DFT results

1. BaIn2Se2Te2 (F222, no. 22): r2SCAN+rVV10 density 5.37 g/cm³, ΔE vs. competing phases 41 meV atom⁻¹, cohesive energy per atom 3.63 eV per atom
2. CdMg2Se3 (Cc, no. 9): r2SCAN+rVV10 density 4.12 g/cm³, ΔE vs. competing phases 14 meV atom⁻¹, cohesive energy per atom 3.38 eV per atom
3. Ag4Ga3O32RuS8 (C2/m, no. 12): r2SCANh density 4.22 g/cm³, ΔE vs. competing phases -7 meV atom⁻¹
4. MgO32Sr3V12 (C2/m, no. 12): r2SCAN+U density 3.61 g/cm³, ΔE vs. competing phases 28 meV atom⁻¹
5. MgSc4 (I4/mmm, no. 139): r2SCAN+rVV10 density 2.77 g/cm³, ΔE vs. competing phases 28 meV atom⁻¹, cohesive energy per atom 3.72 eV per atom, N(EF) 0.64 per eV per atom
6. CdIn4P4Se (R3m, no. 160): r2SCAN density 4.89 g/cm³, ΔE vs. competing phases 12 meV atom⁻¹, cohesive energy per atom 3.12 eV per atom
7. alpha-B2O3 (P3121): r2SCAN density 2.52 g/cm³, ΔE vs. competing phases -1284 meV atom⁻¹, cohesive energy per atom 6.72 eV per atom; vs experiment: density 2.56 g/cm³ (B2O3-I (hexagonal)), cohesive energy 6.4718 eV per atom (hexagonal, 0 K)
8. C3NTi8 (P63mc, no. 186): r2SCAN density 4.62 g/cm³, ΔE vs. competing phases 39 meV atom⁻¹, cohesive energy per atom 6.32 eV per atom, N(EF) 0.58 per eV per atom
9. LuNi2Si3 (I4/mmm, no. 139): r2SCAN density 7.18 g/cm³, ΔE vs. competing phases 20 meV atom⁻¹, cohesive energy per atom 5.30 eV per atom, N(EF) 0.40 per eV per atom
10. SrSCl (Cmce): r2SCAN density 3.27 g/cm³, ΔE vs. competing phases 83 meV atom⁻¹, cohesive energy per atom 4.18 eV per atom
11. tetradymite (Bi2STe2) (R-3m, no. 166): r2SCAN+rVV10 density 7.34 g/cm³, ΔE vs. competing phases -8 meV atom⁻¹, cohesive energy per atom 2.98 eV per atom; vs experiment: density 7.3 g/cm³ (tetradymite, natural mineral)
12. CaCuGe2O6 (C2/c, no. 15): r2SCAN density 4.79 g/cm³, ΔE vs. competing phases 49 meV atom⁻¹, cohesive energy per atom 5.01 eV per atom
13. AgCdAlTe3 (P-4): r2SCAN+rVV10 density 5.52 g/cm³, ΔE vs. competing phases 10 meV atom⁻¹, cohesive energy per atom 3.05 eV per atom
14. Hg2MgY (Fm-3m, no. 225): r2SCAN density 9.45 g/cm³, ΔE vs. competing phases -87 meV atom⁻¹, cohesive energy per atom 2.22 eV per atom, N(EF) 0.29 per eV per atom
15. zincblende CoO: r2SCAN density 5.44 g/cm³; vs experiment: CoO (cubic, Fm-3m): density 6.43 g/cm³
16. Ge7Ni12Y2 (P-6, no. 174), nonmagnetic calculation: r2SCAN+rVV10 density 8.24 g/cm³, cohesive energy per atom 5.07 eV per atom, N(EF) 0.437 per eV per atom